Simulation summary

| Formula | Space group | Method | B_0 [GPa] |
|---|---|---|---|
| Cd4Zn2SSe5 | P3m1 | PET-OMat-S (machine-learned potential) | 49 |
| CuAgPt | P3m1, No. 156 | SevenNet-l3i5 (machine-learned potential) | 172 |
| Al2NbTi | P4/mmm, No. 123 | GGA-PBEsol | 138 |
| Pb2SnCa3Te6 | C2/m, No. 12 | PET-OMat-S (machine-learned potential) | 40 |
| W2VTiN2 | Imm2, No. 44 | PET-OMAD-S (machine-learned potential) | 263 |
| Hg2CdMgS4 | I-42m, No. 121 | GGA-PBEsol | 60 |
| Mg6SnS8 | Fm-3m | PET-MAD-S 1.6 (machine-learned potential) | 67 |
| Cd2Pb4Se5Te | P-3m1, No. 164 | GGA-PBEsol | 57 |
| Be2MgSe3 | Cc, No. 9 | r2SCAN meta-GGA | 68 |
| CsTlIn2I4 | P2/m | GGA-PBEsol | 16 |
| Zn2ZrAg | P4/mmm, No. 123 | PET-MAD-S 1.6 (machine-learned potential) | 102 |
| Hf3Te | Pm-3n, No. 223 | GGA-PBEsol | 118 |
| GaY4PS2 | P2/m, No. 10 | GGA-PBEsol | 85 |
| In3Ga2N5 | R3m | PET-OMAD-S (machine-learned potential) | 145 |
| Ag3Au2 | C2/m, No. 12 | GGA-PBEsol | 140 |
| Sc2Lu2N2O3 | Cm, No. 8 | GGA-PBEsol | 141 |
| Al2HfTi3C2 | P3m1, No. 156 | PET-OMat-S (machine-learned potential) | 133 |
| AlInBaGe2 | P3m1, No. 156 | PET-OMAD-S (machine-learned potential) | 47 |
| Al4Cu2Ir | Cmmm, No. 65 | r2SCAN meta-GGA | 151 |
| CaSrB4C4 | I422, No. 97 | SG4 | 138 |
| Zn3BeSeTe3 | R3m, No. 160 | PET-MAD-S 1.6+D3(BJ) (machine-learned potential) | 53 |
| Al9WTa2 | Fmmm, No. 69 | GGA-PBEsol | 143 |
| RuMn4Ta | F-43m, No. 216 | BEEF-vdW | 269 |
| AuCuCs2I6 | I4/mmm, No. 139 | GGA-PBEsol | 14 |
| SrNaSb | F-43m, No. 216 | PET-MAD-S 1.6 (machine-learned potential) | 26 |
| Cu2BeGeS4 | I-42m, No. 121 | DFT-LDA | 99 |
| Pt2Sc3Mg3 | P-62m, No. 189 | PET-OMat-S (machine-learned potential) | 77 |
| AlTlCu2Se2S2 | P1, No. 1 | GGA-PBEsol | 70 |
| GaCo2Sc3 | P4/mmm, No. 123 | PET-OMat-S (machine-learned potential) | 98 |
| CuYCaS3 | C2/m, No. 12 | GGA-PBEsol | 64 |
| InScN2 | P4mm, No. 99 | PET-OMat-S (machine-learned potential) | 177 |
| GaPtYSc | Amm2, No. 38 | GGA-PBEsol | 90 |